1. BeCd<sub>4</sub>Zn<sub>3</sub>Te<sub>8</sub> (space group No. 6), neutral Cd vacancy (site 4 of 4), 32-atom supercell, referenced to the pure elements: PET-OMAD-S (machine-learned potential) defect formation energy 1.93 eV
2. LaCuO<sub>2</sub>, thin film exposing the (11-20) face, ≈8 Å thick, La → In substitution at the outermost La sites: HSEsol calculated smallest direct gap 2.707 eV
3. CuCrSe<sub>2</sub> (space group No. 160): DFT-PBE density of states within about 0.2 eV of the Fermi level 0.108 states/eV per atom, spin polarisation near the Fermi level 87.03 %, largest spin moment on one atom 3.231 μB
4. SnGe<sub>6</sub>Si (space group No. 156), B substituting for Si, 1 in every 4 substituted: DFT-r2SCAN (remark: doubtful) density of states within about 0.4 eV of the Fermi level 0.079 states/eV per atom
5. CsNC (space group No. 38), neutral C on the N site, periodic cell with 36 atoms: HSE06@PBE calculated widest gap near the Fermi level 2.889 eV, calculated gap between filled and empty levels 2.380 eV, net spin moment of the cell 1 μB, largest spin moment on one atom 0.189 μB
6. Ba2ScTaO6 (space group P4/mmm), neutral Cu interstitial, 30-atom cell, from the pure elements: DFT-PBEsol (remark: doubtful: it includes the strain energy of another functional's geometry) defect formation energy 3.88 eV
7. t-ZrO<sub>2</sub>, N substituting for O, 1 in every 16 substituted: DFT-r2SCAN lattice constant a 3.628 Å, lattice constant c 5.195 Å, mean distance from the doped site to its 2 nearest neighbours 2.096 Å, change in volume per atom 0.775 %
8. IrS<sub>2</sub> (space group No. 62), P substituting for S (site 4 of 4), 1 in every 32 substituted: revPBE (remark: doubtful: it includes the strain energy of another functional's geometry) substitution energy 0.61 eV
9. (100) CaAg surface (space group No. 63), 8.2 Å thick film: DFT-r2SCAN surface energy 0.73 J/m²
10. GeSb<sub>2</sub>Te<sub>4</sub> (space group No. 160), isolated sheet, 1L: optB88-vdW (remark: doubtful) ionization potential 5.43 eV
11. Na2VBiO6 (space group R3): DFT-PBEsol energy of formation -1.69 eV per atom
12. (11-20) InBP<sub>2</sub> surface (space group No. 160), 5.4 Å thick film: DFT-PBEsol ionization potential 4.30 eV
13. Nb<sub>3</sub>BC (space group No. 26): DFT-r2SCAN mean distance from C to its nearest neighbour 1.787 Å
14. K<sub>3</sub>NaH<sub>4</sub> (space group No. 221): PET-OMAD-S (machine-learned potential) (remark: doubtful: the cell and its end members may not have kept one structure) energy of mixing from NaH and KH in the Fm-3m structure 30.15 meV/atom
15. Si<sub>4</sub>C<sub>3</sub>Ge (space group No. 38), neutral Si vacancy (next to 4 C), periodic cell with 48 atoms: r2SCAN+rVV10 density of states within about 0.4 eV of the Fermi level 0.169 states/eV per atom
16. Zn<sub>2</sub>SiGeAs<sub>4</sub> (space group No. 82): DFT-r2SCAN lattice constant a 5.638 Å, lattice constant c 11.07 Å
17. M-type YTaO<sub>4</sub>: DFT-PBEsol static permittivity 19.3
18. ZrPCl (space group P3m1), neutral Cl vacancy, under +2.4% of biaxial strain in the (0001) plane, 27-atom cell: optB88-vdW (remark: doubtful: the moment doesn't fit the electron count, so bands are partly filled on this k-mesh) net spin moment of the cell 0.852 μB, largest spin moment on one atom 0.078 μB
19. gamma′-TaCo<sub>3</sub>: MS2 density of states within about 0.2 eV of the Fermi level 0.556 states/eV per atom, mean Fermi velocity 3.210 10⁵ m/s
20. LaCo<sub>2</sub>C<sub>2</sub> (space group No. 139): DFT-r2SCAN density of states within about 0.4 eV of the Fermi level 0.468 states/eV per atom
21. BaSeS (space group Cc): PBE+D3 mean electron mass 0.30 electron masses
22. GaAs (space group No. 156), Fe substituting for Ga, 1 in every 18 substituted: DFT-PBEsol (remark: doubtful: the moment doesn't fit the electron count, so bands are partly filled on this k-mesh) net spin moment of the cell 3.789 μB, largest spin moment on one atom 2.843 μB
23. NaAg2 (space group Fd-3m), neutral H interstitial, 24-atom cell: LAK density of states within about 0.4 eV of the Fermi level 0.254 states/eV per atom
24. (11-20) In<sub>2</sub>Ga<sub>2</sub>P<sub>3</sub>As surface (space group No. 160), 10.2 Å thick film: DFT-HSE06 ionization potential 5.50 eV
25. (100) HfTiGe<sub>2</sub>Si<sub>2</sub> surface (space group No. 5), 4.3 Å thick film: DFT-PBEsol surface energy 1.53 J/m²
26. T2-MgAl<sub>2</sub>C<sub>2</sub>: GLLB-SC calculated smallest direct gap 4.352 eV
27. SrAl4 (space group I4/mmm), Zr substituting for Sr, 1 in 5: DFT-PBE substitution energy 1.87 eV
28. (110) MnCoPd<sub>2</sub> surface (space group No. 47), 8.9 Å thick film: DFT-PBE work function 4.72 eV
29. SrPb<sub>2</sub>Al<sub>3</sub>Ge<sub>3</sub>H<sub>3</sub> (space group No. 146): DFT-r2SCAN energy of formation -0.11 eV per atom
30. HfZrSn<sub>2</sub>S<sub>8</sub> (space group No. 6): PET-OMAD-S+D3(BJ) (machine-learned potential) shear modulus (Hill average) 27.54 GPa, Young's modulus (Hill average) 68.49 GPa
31. (010) TaNb<sub>2</sub>N<sub>3</sub> surface (space group No. 38), 5.9 Å thick film: DFT-PBEsol calculated band gap 0.00 eV
32. Ca<sub>2</sub>TiRuO<sub>6</sub> (space group No. 123): MACE-MPA-0 (machine-learned potential) volume 11.9 Å³ per atom